[HSE06+D3(BJ)] TaMoSe4 (tantalum molybdenum selenide) (Pmma, No. 51), 2D sheet, 4 layers: work function Φ = 5.7 eV
[DFT-PBEsol] intermetallic Mg3ZrPt2 (Pmc21, No. 26), neutral Mg vacancy defect (Vac(Mg)) (next to 8 Mg, 5 Pt and 2 Zr), 24-atom cell, from the pure elements: energy of formation = 2.1 eV
[vdW-DF-cx] CaMnF6 (calcium manganese fluoride) (C2/m, No. 12): magnetization M = 0.4 μB per atom
[DFT-r2SCAN] PtNi2B (platinum nickel boride) (Cmcm, No. 63), (001) surface plane, 10.5 Å film: work function Φ = 4.3 eV
[DFT (LDA)] MgRuAs (magnesium ruthenium arsenide) (P-62m, No. 189), (10-10) surface plane, 17.3 Å film: work function Φ = 4.4 eV
[DFT-HSE06] TaW2MoN4 (tantalum tungsten molybdenum nitride) (P-6m2, No. 187), (11-20) surface plane, 7.1 Å film: work function Φ = 4.3 eV
[DFT-PBEsol] Ga3Al4As6Sb (Imm2), neutral Al interstitial, 28-atom cell, from the pure elements: energy of formation = 2.4 eV
[DFT (LDA)] PdNi2S4 (palladium nickel sulfide) (I41/amd, No. 141), neutral S vacancy defect (Vac(S)), 28-atom cell, from the pure elements (remark: doubtful: it includes the strain energy of another functional's geometry): energy of formation = 1.8 eV
[PET-OMAD-S (machine-learned potential)] Nb4BC7 (P-6m2) (remark: doubtful: it relaxed to a cell whose proportions differ from the given one's by over 8%): E_f = 0.4 eV atom⁻¹
[DFT-HSE06] intermetallic Sc2HfGa (P4/mmm, No. 123), (110) surface plane, 9.0 Å film: DOS near EF (about ±0.2 eV) = 0.826 states/eV per atom
[r2SCAN+D3(BJ)-ATM] MgZn5S3Te3 (P3m1, No. 156), neutral Zn vacancy defect (Vac(Zn)) (site 1 of 5), 36-atom cell, from the pure elements: energy of formation = 2.6 eV
[DFT-HSE06] PtSi3As2 (P1, No. 1), Ga-on-Si substitution (Ga(Si)) (site 1 of 6), 1 in 18: theoretical largest energy gap near the Fermi level = 0.539 eV, theoretical HOMO-LUMO gap = 0.000 eV
[rVV10] Ca2MgPAs (Cmc21), (110) surface, 12.2 Å film (remark: doubtful: it includes the strain energy of another functional's geometry): surface energy per unit area = 1.2 J m⁻²
[SevenNet-l3i5 (machine-learned potential)] intermetallic HfPt3Pd4 (Immm, No. 71) (remark: without LO-TO splitting): highest-frequency Γ mode without LO–TO splitting = 178 cm⁻¹
[DFT-r2SCAN] beta-CsBiS2 (P21/c): theoretical largest energy gap near the Fermi level = 1.943 eV, theoretical HOMO-LUMO gap = 1.943 eV [experimental value: band gap = 1.43 eV (β, CsSbS2 type)]
[DFT-PBEsol] MgAu2AgAl2 (P-3m1), (11-20) surface, 9.0 Å film: surface energy per unit area = 1.0 J m⁻²
[DFT-PBEsol] intermetallic FePt2 (I4/mmm, No. 139): magnetization M = 1.2 μB per atom
[mBEEF] intermetallic Ru6CoAg (P4/mmm, No. 123), Zn-on-Ag substitution (Zn(Ag)), 1 in 4 (remark: doubtful: it includes the strain energy of another functional's geometry): substitution energy E_sub = -1.3 eV
[DFT-HSE06] CdHg3ZnSe5 (cadmium mercury zinc selenide) (Imm2, No. 44): theoretical band gap = 0.5 eV
[DFT-PBEsol] ZrPdAs (P31m), Nb substituting for Zr, 1 in 9: substitution energy E_sub = 1.5 eV
[PET-OMat-S (machine-learned potential)] RuOsSe4 (ruthenium osmium selenide) (P2/m, No. 10), neutral Os vacancy defect (Vac(Os)), 24-atom cell, from the pure elements: energy of formation = 0.9 eV
[BLYP] ordered ZrIn0.5Al0.5 (I-4m2, No. 119) (remark: doubtful: it includes the strain energy of another functional's geometry): E_f = -0.3 eV atom⁻¹
[DFT-r2SCAN] indium gallium zinc oxide (R3m, No. 160), neutral S interstitial defect (S(i)), 28-atom cell, from the pure elements: energy of formation = 4.3 eV
[SevenNet-l3i5 (machine-learned potential)] CsMg4As3 (cesium magnesium arsenide) (P4/mmm, No. 123), neutral Cs vacancy defect (Vac(Cs)), 32-atom cell, from the pure elements: energy of formation = 1.9 eV
[DFT-HSE06] BaTl2MoWO8 (R3m, No. 160) (remark: doubtful: the cell and its end members may not have kept one structure): enthalpy of mixing ΔH_mix from the R-3m end members BaTl2Mo2O8 and BaTl2W2O8 = 0.145 meV per atom
[SevenNet-l3i5 (machine-learned potential)] B-type Sc2O3 (C2/m), Au substituting for Sc (site 2 of 3), 1 in 12: substitution energy E_sub = 9.1 eV
[vdW-DF-cx] V2CdBr6 (vanadium cadmium bromide), Hf-on-vanadium substitution (Hf(V)) in a sheet, 1 in 10 (remark: doubtful): conduction band minimum below the vacuum level = 3.5 eV
[DFT-HSE06] intermetallic NbW3Mo2 (Imma, No. 74), (110) surface plane, 8.1 Å film (remark: doubtful: it includes the strain energy of another functional's geometry): surface energy per unit area = 3.8 J m⁻²
[DFT-r2SCAN] HfTaNb4B8 (C2/m): DOS near EF (about ±0.4 eV) = 0.236 states/eV per atom, enthalpy of mixing ΔH_mix from the Immm end members HfNb2B4 and TaNb2B4 = -3.245 meV per atom
[DFT-r2SCAN] GdRuO4 (P21/c) (remark: not the ground state): theoretical band gap = 0.0 eV
[rVV10] PdNb2Te6 (palladium niobium telluride) (C2/m, No. 12), 2D sheet, 1 layer: work function Φ = 4.8 eV
[r2SCAN+D3(BJ)] In2CdGa5Se6S2 (Cm, No. 8), middle pair: pair interaction energy (negative = attractive) = 0.135 eV